Computed values

Ca2NpN3 [C2/m] / r2SCAN / average QTAIM atomic volume of Ca 12.3 Å^3 / average QTAIM atomic volume of Np 16.1 Å^3 / average QTAIM atomic volume of N 16.0 Å^3
Ag2GaSbS4 [Pmn21, no. 31] / r2SCAN / energy offset between the first and second valence bands 0.08 eV
Ta4W3Pt [Pmmm, no. 47] / r2SCAN / Im ε_inter at ħω = 0.5 eV 75 / Im ε_inter at ħω = 0.75 eV 53 / Im ε_inter at ħω = 1 eV 48 / Im ε_inter at ħω = 1.25 eV 47 / Im ε_inter at ħω = 1.5 eV 44 / Im ε_inter at ħω = 2 eV 30
ordered SrSe0.8S0.2 [I4/mmm, no. 139] / r2SCAN+rVV10 / compression modulus 48 GPa